Computed values

| formula | symmetry | method | result | experiment |
|---|---|---|---|---|
| monoclinic ZnTeO$_4$ | P2/c | DFT-HSE06 | mean atomic volume 11.2 Å^3/atom | - |
| GdNi2 | Fd-3m | DFT-r2SCAN | net magnetic moment μ 0.00 μ_B/atom | saturation moment per atom 2.37 μB (cubic Laves, 4.2 K) |